DFT results

compound & space group & system & theory & remark & DOS within ~0.4 eV of E_F [states/eV per atom] \\
\hline
CuBiOTe & P4/nmm & Pt substituting for Cu, 1 in 8 & TPSS & - & 0.177 \\
beta-LiAl & Fd-3m & Zn substituting for Al, 3.12% Zn & r2SCAN meta-GGA & doubtful & 0.093 \\
tantalum niobium tungsten selenide TaNbW2Se8 & No. 25 & neutral vacancy on the Se sublattice (VSe) (site 4 of 4), 24-atom host supercell & GFN1-xTB (tight binding) & - & 0.542 \\
intermetallic YTh3 & No. 221 & neutral vacancy on the Y sublattice (VY), 32-atom host supercell & DFT (PBEsol) & - & 1.632 \\